With PW91, we obtain for Cu3InO2 [R-3m] ((0001) biaxial strain, ε = +1.2%) a lowest optical phonon frequency at Γ (imaginary shown as negative) of 68.43 cm^-1. With MACE-MPA-0+D3(BJ) (machine-learned potential), we obtain for ordered GaP0.5As0.5 [P3m1] ((0001) biaxial strain, ε = +2.4%) a lowest optical phonon frequency at Γ (imaginary shown as negative) of 79.93 cm^-1. With r²SCAN, we obtain for K3TaO8 [I-42m] (+0.75% biaxial strain in the (001) plane) a lowest optical phonon frequency at Γ (imaginary shown as negative) of 42.91 cm^-1, a direction-averaged optical dielectric constant of 2.592, a directionally averaged long-wavelength refractive index of 1.610 and a birefringence (ne − no) of 0.019. Calculations on Al5Cu2Rh5Ti2 [P4mm] with SevenNet-l3i5 (machine-learned potential) yield a lowest optical phonon frequency at Γ (imaginary shown as negative) of 43.91 cm^-1.